First-principles data

Q: What does hybrid DFT (HSE06) give for a rhodium atom occupying an indium lattice site in rhombohedral IGZO (ZnInGaO₄) (R3m)?
A: The photoluminescence linewidth at room temperature for recombination of a conduction-band electron with the defect in charge state +1 is 0.56 eV.

Task: estimate the r2SCAN-D4/SMD//B3LYP-D4 result for the aqueous cleavage of the Ga-N bond of Ga(OH)2(H2O)-NHGa(OH)2(H2O) (a cluster model of GaN) by HF2⁻ with NH4⁺ (3 further explicit waters, etchant at 1 mol/L, its parts already together, a path on which the metal first binds the new group) (remark: this method missed its lab check; the change with temperature is unreliable; the metal has fewer neighbors than in many solids, so may react far more easily than its film; the metal may hold too few waters; ωB97M-V's barriers on metals are below measured ones; forms with a further bridge, which can be much lower, were left out).
Answer: base-10 logarithm of the per-bond Eyring rate in s⁻¹ at 80 °C and a pre-associated etchant concentration of 1 mol L⁻¹ 3.1

Task: estimate the DFT (r2SCAN) result for a Si dangling bond (backed by three N) near the interface of SiO2 on Si3N4 (2.0 Å deep in a-Si₃N₄, measured from interface 1) (remark: one site in one model; the same calculation in HSE06 missed its lab check).
Answer: (0/-1) charge transition level above the VBM of amorphous Si₃N₄ 2.21 eV

Q: What does r2SCAN+rVV10 on rescaled rev-vdW-DF2 geometries give for Rh substituting for one Si atom at a depth of 4.4 Å in Si-terminated C54 TiSi₂(111) (a < b < c setting) (remark: the same calculation in rev-vdW-DF2 missed its lab check on pure metals; the clean surface is partly reconstructed)?
A: The reaction energy ΔE for host + Rh(s) → Rh-substituted host + Si(s) is 0.48 eV.

Q: What does BEEF-vdW on rev-vdW-DF2 geometries give for an ordered monolayer of the phosphonic acid C6H7O3P (R-PO(OH)2 → RPO3H* + ½ H2, R = phenyl) on bare Mo(110) (4.77 molecules per nm², 2 per cell) (remark: not checked against measurements)?
A: The reaction energy per molecule relative to the uncoated surface and gas-phase molecules (negative = favorable) is -2.55 eV and the work function of the unfunctionalized surface is 4.79 eV.

Q: What does r2SCAN+rVV10 give for one Xe atom in low-density a-SiO₂ (deepest energy well in a single cell, centered 3.6 Å from the closest atom of the undisturbed matrix, with a closest contact of 3.62 Å between Xe and O) (remark: not checked against measurements; the glass is a bond-switching model)?
A: The insertion energy (from the gas phase, negative when bound) is -0.33 eV and the change in zero-point energy on dissolution is 0.00 eV.

Task: estimate the ωB97M-V//ωB97X-D3(BJ) result for the gas-phase dissociation AsH2(SMe)⁺ → AsH2 + SMe⁺ (remark: not checked against measurements).
Answer: dissociation energy D_0 3.01 eV

Task: estimate the LAK + Boltzmann transport result for CsCl-type RhAl(110) with an ordered adlayer of one H atom per primitive surface cell (primitive 2D unit cell of the surface) (remark: the same calculation in r2SCAN missed its lab check on pure metals; the layer's order was imposed; the layer has no moiré or disorder to scatter from).
Answer: 1 − p, with p the Fuchs specularity parameter (0 for specular reflection) 0.095, direction-averaged (ρ − ρ_bulk)·d per surface of a thick film 2.79 μΩ cm nm, thickness-normalized surface resistivity contribution, Δρ·t per surface, thick film, [001] current direction 1.30 μΩ cm nm and thickness-normalized surface resistivity contribution, Δρ·t per surface, thick film, [11̄0] current direction 4.31 μΩ cm nm

Task: estimate the hybrid DFT (HSE06) result for an antimony atom occupying an aluminum lattice site in monoclinic GaAl₇N₈ (Cm) (ordered alloy, Wyckoff position 4b, coordinated by 4 N at an average distance of 1.89 Å) (remark: a charge may not be stable; the host's gap may be too narrow).
Answer: E(2+/+) - E_VBM 3.12 eV, E_CBM - E(2+/+) 2.11 eV, E(+/0) - E_VBM 3.17 eV and donor ionization energy (+/0) 2.06 eV

Q: What does HSE06-D3(BJ)//r2SCAN+rVV10 give for the reaction Hf(C2H5)* + F* + Zn(C2H5)2(g) → Hf(C2H5)2* + ZnF(C2H5)(g) at a top Hf atom (originally bonded to 6 F) on glassy HfF₄ (1.39 nm² slab cell) (remark: not checked against measurements; one site of one small amorphous model)?
A: The ligand uptake energy (negative = exothermic) is 1.04 eV.

Task: estimate the ωB97M-V//ωB97X-D3(BJ) result for gaseous H2SO4 (name: sulfuric acid) (remark: not checked against measurements).
Answer: AEA (anion consists of loosely bound fragments) 1.79 eV and VDE (anion optimizes to a loose complex of fragments) 4.12 eV

Task: estimate the DFT-PBEsol result for cubic nickel (Ni) (Fm3̄m) ((111)[112̄] shear loading, all other σ_ij = 0).
Answer: strain normal to the shear plane at 1.4% shear strain 0.0 %, strain normal to the shear plane at 3.5% shear strain 0.1 %, strain normal to the shear plane at 7% shear strain 0.3 %, strain normal to the shear plane at 10.5% shear strain 0.6 %, strain normal to the shear plane at 12.2% shear strain 0.8 % and strain normal to the shear plane at 14% shear strain 1.0 %

Task: estimate the DFT (LDA) result for wurtzite GaN alloyed with Mg and Ta at 33.3% and 16.7% of the cation sites, respectively (zero pressure, one Ga₂₄Mg₁₆Ta₈N₄₈ SQS) (remark: not checked against measurements).
Answer: ε_11^S (static, ⊥ c) 10.80 and ε_33^S (static) 13.21

Q: What does HSE06 (relaxed in HSE06) give for interstitial oxygen in amorphous indium gallium zinc oxide (In:Ga:Zn = 1:2:1) (E_F at the CBM, referenced to ½O₂) (remark: a learned potential made the glass; not checked against measurements, and a related check on crystals missed)?
A: The σ of the defect formation energy E^f over all sampled sites for q = 0 is 0.22 eV, the σ of the defect formation energy E^f over all sampled sites for q = -1 is 0.31 eV and the σ of the defect formation energy E^f over all sampled sites for q = -2 is 0.37 eV.

Q: What does r2SCAN with HSE06 band edges give for a tantalum atom occupying a magnesium lattice site in rutile magnesium difluoride (chemical potentials referenced to the elemental phases) (remark: an unsure finite-size correction; not checked against measurements)?
A: The formation energy (E_F = E_g/2) is 3.99 eV and the ground-state defect charge for E_F − E_V = E_g/2 is 2 e.

Q: What does ωB97M-V/SMD//B3LYP-D4 give for the cleavage of the Ge–H bond in the SiGe cluster model Ge(SiH₃)F₂-H by aqueous F⁻ (associative pathway, 3 additional explicit waters, etchant concentration 1 mol/L) (remark: this method missed its lab check; ωB97M-V's barriers for Ge and SiGe are far above those from measured etch rates)?
A: The gas-phase electronic component of the free-energy barrier at 25 °C is 61.0 kJ/mol, the implicit solvation term in ΔG‡ (25 °C) is 13.9 kJ/mol, the ZPE correction to the activation free energy at 25 °C is -0.3 kJ/mol, the thermal enthalpy term in the activation free energy at 25 °C is -6.4 kJ/mol and the contribution of the entropy of activation to ΔG‡ at 25 °C (−TΔS‡) is 70.1 kJ/mol.

Task: estimate the RPBE ΔSCF on r2SCAN+rVV10 geometries result for a surface Ir atom (bonded to 9 Ir, and to F of the adsorbate; 1.2 Å below the adsorbate-free surface's top heavy atom; one of 2 alike) beside reacted XeF2 (split into Xe (on Ir) and 2 × F (on Ir)) on 0.25 ML O(fcc)/Ir(111)-(2×2) (surface coverage 0.98 nm⁻²) (remark: its lab check passed, but had no case like this; other products may be lower).
Answer: iridium 4f7/2 electron binding energy below the Fermi level after calibration against a single experimental peak 60.83 eV and Ir 4f7/2 binding energy shift relative to the substrate peak 0.02 eV

Task: estimate the r2SCAN+rVV10 result for a Hf atom (bonded to 12 C) of intact adsorbed HfCp2Me2 on clean Ru(0001) (surface coverage 0.99 nm⁻²) (remark: at best metastable, as a reacted form is lower).
Answer: d_min(Hf–C) 2.23 Å, maximum Hf–C bond length 2.60 Å and vertical position with respect to the top non-H surface atom prior to adsorption 4.4 Å

Q: What does DFT (LDA) give for rutile-type TiO₂ with 2 substitutional Al on the Ti sublattice and 1 vacancy on the O sublattice per 16-formula-unit cell (film orientation: (101), strain: 50% of that for lattice match to MoO₂, configuration: lowest-energy found, space group: P1, axes: ideal rutile) (remark: not checked against measurements; the rutile cell can't hold a distortion that may lower it; for one orientation of the dopants; undoped rutile TiO2 comes out much too soft; includes local shifts around the defects)?
A: The mean polar off-centring of titanium along the a axis is 0.022 Å, the polar displacement parallel to b averaged over titanium sites is 0.028 Å and the site-averaged Ti polar displacement δ_c is 0.034 Å.

Q: What does LAK + Boltzmann transport with a constant mean free path give for ThSi2-type barium digermanide (r2SCAN-optimized geometry) (remark: not checked against measurements)?
A: The orbital magnetoresistance with the field perpendicular to the current (three-axis average, field × mean free path = 100 T nm) is 3.3 %, the orbital magnetoresistance with the field perpendicular to the current (three-axis average, field × mean free path = 1000 T nm) is 74 %, the longitudinal orbital MR (three-axis average, field × mean free path = 100 T nm) is 1.7 % and the longitudinal orbital MR (three-axis average, field × mean free path = 1000 T nm) is 27 %.

Q: What does LAK ΔSCF on r2SCAN geometries give for an In atom (with a share of the trapped electrons; neighbours O at 2.08, 2.09 and 2.14 Å; nearest metal Zn at 2.77 Å; 1.24 Å from the defect) at an O vacancy (charge 0; the missing O was bonded to 3 In and 1 Zn; nearest metals In at 1.2 Å, Zn at 2.1 Å, In at 2.3 Å, In at 3.1 Å and In at 3.2 Å) in amorphous oxide of In and Zn in the atomic ratio 1:2 (remark: not checked against measurements; a learned potential made the glass; the structure isn't a minimum in HSE06)?
A: The In 3d binding energy relative to the average for indium in the defect-free film is -0.57 eV.

Q: What does DFT (r2SCAN) give for an O atom (bonded to 2 In and 1 Ga; 2.92 Å from the defect) at an O vacancy holding one H (charge -1; as H on metal; the missing O was bonded to 3 In; nearest metals In at 1.7 Å, In at 1.9 Å, In at 2.4 Å, Ga at 3.4 Å and In at 3.4 Å) in amorphous oxide of In and Ga in the atomic ratio 1:1 (remark: not checked against measurements; a learned potential made the glass; metals trap two of the electrons, and in HSE06 such forms are almost never as stable as charge +1; without the cell's charged background, about 0.2 eV higher per unit of positive charge; with the core hole its sign may differ)?
A: The initial-state O 1s core-level shift (CLS) from the mean O binding energy in the defect-free film is -0.39 eV and the O 1s binding energy shift without final-state effects, relative to the same atom in the absence of the defect is 0.09 eV.

Q: What does B3LYP-D4/C-PCM give for the second intermediate in the aqueous cleavage of the Ti-N bond of Ti(OH)3-NHTi(OH)3 (a cluster model of the oxidised surface of a nitride of Ti) by HF2⁻ (3 further explicit waters, etchant at 1 mol/L, a path on which the metal first binds the new group; at this point: with the bond whole and a new group other than water on the metal)?
A: The interatomic distance r(Ti-N) for the bond to the departing group is 2.144 Å.

Task: estimate the a collision-limit estimate on PBE0-D3(BJ) result for the gas-phase reaction TiCl3(OPh) → TiCl3 + OPh (remark: not checked against measurements).
Answer: log₁₀ of the upper-bound high-pressure-limit rate coefficient in s⁻¹ at 200 °C -15.3, log₁₀ of the upper-bound high-pressure-limit rate coefficient in s⁻¹ at 300 °C -9.4 and log₁₀ of the upper-bound high-pressure-limit rate coefficient in s⁻¹ at 400 °C -5.2

Task: estimate the rev-vdW-DF2//r2SCAN+rVV10 result for the reaction Bi (adatom) + Ge (top layer) → Bi (top layer) + Ge (adatom) (an adatom's exchange into the top layer) on clean Ge-terminated Si(001)-(2×1) (in-plane supercell area 2.36 nm²) (remark: not checked against measurements).
Answer: activation energy E_a 0.73 eV and barrier for the reverse reaction 1.03 eV

Q: What does CCSD(T)//ωB97X-D3(BJ) give for the gas-phase dissociation B(NMe2) → B + NMe2 (remark: not checked against measurements)?
A: The energy required to break the bond at T = 0 K is 5.13 eV.

Task: estimate the r2SCAN-D4//ωB97X-D3(BJ) result for the gas-phase dissociative electron attachment e⁻ + TiF(OH)2 → Ti(OH)2 + F⁻ (remark: not checked against measurements).
Answer: thermodynamic threshold energy at 0 K 3.18 eV

Task: estimate the binary-encounter-Bethe (BEB) theory on Hartree-Fock orbitals with an ωB97M-V threshold result for gaseous SbHBr2 (name: dibromohydridoantimony) (remark: not checked against measurements).
Answer: total ionisation cross section σ_ion for 70 eV electrons 12.6 Å², total ionisation cross section σ_ion for 100 eV electrons 11.6 Å², total ionisation cross section σ_ion for 200 eV electrons 8.53 Å², total ionisation cross section σ_ion for 500 eV electrons 4.71 Å² and total ionisation cross section σ_ion for 1000 eV electrons 2.78 Å²

Q: What does ωB97M-V//r2SCAN+rVV10 give for WCl5 adsorbed on bare Si(100), with buckled dimers (p(2×2)) (coverage 0.85 per nm², intact) (remark: the same calculation in r2SCAN+rVV10 missed its lab check; at best metastable, as a reacted form is lower in r2SCAN+rVV10)?
A: The adsorption energy E_ads (negative = exothermic) is -3.88 eV.

Q: What does RPBE give for an N dangling bond (backed by two Si) near the interface of Si2N2O on Si(001) (0.9 Å into the amorphous Si2N2O from interface 1, total charge 0, reaction: N• + H2 → N-H + H) (remark: one path at one site in one model; the released atom ends up bonded, not free; an end point may not be fully relaxed; more than one step, with one saddle converged; the path dips below its start; not checked against measurements)?
A: The activation energy of the forward reaction is 1.11 eV.

Q: What does r2SCAN+rVV10 give for OH adsorbed on amorphous Al2O3 with 7.2 OH per nm² (coverage 0.90 per nm², reacted: OH2 (with H from the surface, on Al)) (remark: not checked against measurements; one small patch, and a learned potential made the glass; the surface is metastable, as it has a lower form; other products may be lower)?
A: The reactive adsorption energy from the gas (negative if exothermic) is -1.53 eV.

Q: What does scalar-relativistic LDA give for an isolated pair of neutral I and W atoms (lowest electronic state found, head-on collision, by centre-of-mass energy) (remark: not checked against measurements)?
A: The distance of closest approach at 300 eV is 1.004 Å, the distance of closest approach at 1000 eV is 0.750 Å and the distance of closest approach at 3000 eV is 0.553 Å.